First-principles data

rev-vdW-DF2 run on α-cristobalite SiO₂(101) slab bearing 4.9 single silanols (≡Si-OH) per square nanometer of surface, band of the antisymmetric Mo-Cl stretch of Cl bonded to Mo (the lower in wavenumber of 2 such; one mode per cell) at the reacting site before the step O-MoCl4* + AlMe3 → O-MoMeCl3* + AlMe2Cl (earlier: MoCl5 binds at O-H and loses Cl as HCl), simulation cell of 1.6 nm² (remark: such values missed their lab check in r2SCAN+rVV10; less sure, as it couples to atoms that were held) finished: harmonic wavenumber = 372 cm^-1